Computed values

1. Ga1 In1 O4 Zn1 (P2/m, #10), vacancy–H complex (V_Ga–H_i), Ga and Zn ordered in rows, charge -1, spin 1/2, about C1 symmetry, nucleus: Zn with 4 O at 1.91 to 2.00 Å, 2.3 Å from the atom with the most spin: r2SCAN on HSE06 geometries (remark: this charge is never the stable one) quadrupole coupling eQVzz/h of ⁶⁷Zn -15.1 MHz, net spin on the atom (in its Voronoi cell) 0.040 electrons
2. O1 Zn1, Zn-site Ag (Ag_Zn), charge 0, spin 1/2, about C3v symmetry, nucleus: Zn with 4 O at 1.96 to 2.00 Å, 3.26 Å from the atom with the most spin, mean of 3 alike: DD-PBE0 on HSE06 geometries quadrupole coupling eQVzz/h of ⁶⁷Zn 8.60 MHz, net spin on the atom (in its Voronoi cell) 0.002 electrons
3. Si, Zn–F complex (Zn_Si–F_i), charge +1, spin 1, about Cs symmetry, nucleus: Zn with 1 F at 2.09 Å and 3 Si at 2.42 to 2.44 Å, part of the defect, 2.44 Å from the atom with the most spin: HSE06 (remark: the ground state is unsure; not fully relaxed; sensitive to the k-mesh) quadrupole coupling eQVzz/h of ⁶⁷Zn 27.5 MHz, field-gradient asymmetry η 0.10, net spin on the atom (in its Voronoi cell) 0.237 electrons, net s spin on the atom (in its PAW sphere) -0.013 electrons, net p spin on the atom (in its PAW sphere) 0.135 electrons, net d spin on the atom (in its PAW sphere) 0.010 electrons
4. sinoite (Si2N2O), Si-site Zn (Zn_Si), charge -1, spin 1/2, about C1 symmetry, nucleus: Zn with 1 O at 1.85 Å and 3 N at 1.91 to 2.03 Å, part of the defect, 2.03 Å from the atom with the most spin: HSE06 quadrupole coupling eQVzz/h of ⁶⁷Zn 30.5 MHz, field-gradient asymmetry η 0.70, net spin on the atom (in its Voronoi cell) 0.018 electrons, net s spin on the atom (in its PAW sphere) -0.004 electrons, net p spin on the atom (in its PAW sphere) -0.004 electrons, net d spin on the atom (in its PAW sphere) 0.026 electrons
5. bixbyite In2O3 (Ia-3), Zn on In's site, charge 0, spin 1/2, on the In site with 6 O at a mean 2.19 Å, about C2 symmetry, nucleus: Zn with 6 O at 2.10 to 2.20 Å, part of the defect, 2.1 Å from the atom with the most spin: HSE06 (remark: a lower, rearranged state exists) quadrupole coupling eQVzz/h of ⁶⁷Zn -6.13 MHz, field-gradient asymmetry η 0.62, net spin on the atom (in its Voronoi cell) 0.005 electrons, net s spin on the atom (in its PAW sphere) -0.011 electrons, net p spin on the atom (in its PAW sphere) -0.008 electrons, net d spin on the atom (in its PAW sphere) 0.026 electrons